Task: estimate the r2SCAN+rVV10 shifted to the HSE06 gap result for CsKSiOS₂ (P1̄, no. 2).
Answer: n(0) 1.81, optical permittivity ε_opt 3.27, index of refraction at 589 nm 1.85, optical birefringence (λ → ∞) 0.145, Δn at 589 nm 0.164 and Abbe number (νd) 29